Calculated properties

RhAl (Pm-3m) (in shear on (110) along [1-11], other stresses relaxed) was studied in DFT (r2SCAN), where its ρv² of the slowest elastic wave under 24.5% shear strain equals 18.3 GPa.

iron monoaluminide (No. 221) (in tension along [111], other stresses relaxed) was studied in DFT (r2SCAN) (remark: a lower, probably false magnetic state was set aside; run without spin, though a magnetic state lies lower at the highest stress; past the first instability in r2SCAN), where its ρv² of the slowest elastic wave at 17.5% elongation equals 16.2 GPa and its ρv² of the slowest elastic wave at 20% elongation equals 14.3 GPa.

CaO (Fm-3m) (in tension along [100], other stresses relaxed) was studied in DFT (r2SCAN) (remark: past the first instability in r2SCAN), where its ρv² of the slowest elastic wave at 10% elongation equals 35.4 GPa and its ρv² of the slowest elastic wave at 15% elongation equals 13.2 GPa.

InAs (F-43m) (in compression along [100], other stresses relaxed) was studied in DFT (r2SCAN), where its stiffness of the softest long-wavelength acoustic mode at 20% compressive strain equals 6.2 GPa.